Calculated properties

| crystal | space group | method | remark | result |
|---|---|---|---|---|
| monoclinic magnesium vanadium oxide Mg3VO4 | P2/c | Boltzmann equation in r²SCAN+U | without scattering by spins | κ_lat anisotropy ratio (max/min) at 300 K from BTE calculations using r2SCAN with a Hubbard U correction 1.34; r2SCAN+U BTE phonon thermal conductivity κph in the direction of poorest heat conduction at 300 K 19.62 W m⁻¹ K⁻¹; average lattice thermal conductivity at 300 K from the Boltzmann transport equation with r2SCAN+U 23.22 W m⁻¹ K⁻¹ |
| monoclinic MoBO3 | C2/c | Boltzmann equation in r²SCAN+U | without scattering by spins | κ_lat anisotropy ratio (max/min) at 300 K from BTE calculations using r2SCAN with a Hubbard U correction 1.27; smallest principal value of the r2SCAN+U lattice thermal conductivity tensor at 300 K 31.5 W m⁻¹ K⁻¹; average lattice thermal conductivity at 300 K from the Boltzmann transport equation with r2SCAN+U 34.48 W m⁻¹ K⁻¹ |